Calculated properties

compound; system; theory; remark; O 1s binding energy (referenced to the vacuum level of the adsorbate-free surface, calibrated to one measured line) [eV]; O 1s core-level shift with respect to the substrate line [eV]
silanol-terminated SiO2 (α-cristobalite, (101) face) with 4.9 single ≡Si–OH sites per nm²; "surface O atom (bonded to H and Si, and to Al of the adsorbate; donating an H bond to O; 0.1 Å below the adsorbate-free surface's top heavy atom) beside the adsorbed product of the step O-AlMe(OiPr)* + NH3 → O-Al(NH2)(OiPr)* + CH4 (earlier: AlMe2(OiPr) monomer binds at O-H and loses Me as CH4), adsorbate coverage of 0.61 per nm²"; PBEsol ΔSCF on r²SCAN+rVV10 geometries; "its lab check passed, but had no case like this; the product may have lower forms"; 539.86; 1.92